The band of the torsion of CH3 bonded to C (mixed with the Hf-N stretch of N bonded to two C and Hf; torsion of CH3 bonded to N; one mode per cell) at the reacting site after the step Si-H* + Hf(NEtMe)4 → Si-Hf(NEtMe)3* + HNEtMe on H/Si(111) at 1 ML coverage (one H atop each surface Si) (A_cell = 1.2 nm²) was studied in PBEsol (remark: not checked against measurements; the product may have lower forms), where its infrared intensity (per cell, field normal to the surface) equals 0.0 km/mol.
Within PBEsol, the band of the Mo-O stretch of O bonded to Mo (one mode per cell) at the reacting site after the step O-H* + MoOCl4 → O-MoOCl3* + HCl on α-cristobalite SiO2(101) with 4.9 single silanols per nm² (1.6 nm² cell) (remark: not checked against measurements; the product may have lower forms; rough, from few k-points) is found to have an infrared intensity (per cell, summed over both in-plane directions) of 79 km/mol.